crystal & symmetry & theory & remark & formation energy from the elements [eV atom⁻¹] \\
\hline
Ni$_{3}$Ca$_{2}$ & P-3m1, #164 & WC & doubtful: it includes the strain energy of another functional's geometry & -0.13 \\
Ta$_{2}$NbHfC$_{4}$ & P2/m, #10 & PET-OMat-S (machine-learned potential) & - & -0.73 \\
Zn$_{4}$PbTe$_{2}$Se$_{3}$ & Cm, #8 & PET-OMAD-S (machine-learned potential) & - & -0.46 \\
ZrMnAu$_{2}$Se$_{4}$ & Fmm2, #42 & DFT-r2SCAN & - & -0.63 \\